[hybrid DFT (HSE06)] wurtzite GaN (P63mc), Be on Ga's site next to Fe on Ga's site, charge -1, spin 5/2, about C1 symmetry, nucleus: Ga with 4 N at 1.94 to 1.96 Å, 3.21 Å from the atom with the most spin, mean of 2 alike (remark: the isotropic part lacks core polarization): A_iso(⁶⁹Ga) = 5.96 MHz, axial hyperfine coupling constant b of ⁶⁹Ga (with A∥ = a + 2b) = 0.86 MHz